compound & case & functional & remark & result \\
\hline
hydroxylated monoclinic HfO2(001), with 7.6 bridging OH per nm² & C atom (bonded to 2 O, and to O of the surface) of intact adsorbed CO2, coverage 0.95 per nm² & PBEsol ΔSCF on r2SCAN+rVV10 geometries & not checked against measurements; a bond of the surface opens & core-level C 1s binding-energy shift (relative to C bonded to 2 O in gaseous CO2) -3.33 eV \\
clean (-111) face of ZrO2 in the monoclinic phase & C atom (bonded to 2 F and 2 C; one of 4 alike) of intact adsorbed octafluorocyclobutane, surface concentration Γ = 0.75 nm⁻² & r2SCAN ΔSCF on r2SCAN+rVV10 geometries & not checked against measurements & core-level C 1s binding-energy shift (relative to C bonded to 2 F and 2 C in gaseous C4F8) -0.40 eV; initial-state part of the C 1s shift (relative to C bonded to 2 F and 2 C in gaseous C4F8) 0.53 eV; final-state (screening) part of the C 1s shift (relative to C bonded to 2 F and 2 C in gaseous C4F8) -0.93 eV \\
bare (10-10)-oriented β-Si3N4 surface & C atom (in C6H17HfN3; bonded to 3 H and N; 3.3 Å above the adsorbate-free surface's top heavy atom; one of 2 alike) of reacted Hf(NMe2)4 (split into C6H17HfN3 (on N and Si), H (on N) and C2H6N (on Si)), surface concentration Γ = 0.76 nm⁻² & r2SCAN ΔSCF on r2SCAN+rVV10 geometries & not checked against measurements; other products may be lower & core-level C 1s binding-energy shift (relative to C bonded to 3 H and N in gaseous Hf(NMe2)4, a mean over 8 such atoms) 0.65 eV; initial-state part of the C 1s shift (relative to C bonded to 3 H and N in gaseous Hf(NMe2)4, a mean over 8 such atoms) 1.62 eV; final-state (screening) part of the C 1s shift (relative to C bonded to 3 H and N in gaseous Hf(NMe2)4, a mean over 8 such atoms) -0.97 eV \\
pristine anatase TiO2(101) & C atom (bonded to 3 F and C) of intact adsorbed CF3COOH, surface concentration Γ = 0.86 nm⁻² & HSE06 ΔSCF on r2SCAN+rVV10 geometries & not checked against measurements & core-level C 1s binding-energy shift (relative to C bonded to 3 F and C in gaseous CF3COOH) -1.01 eV \\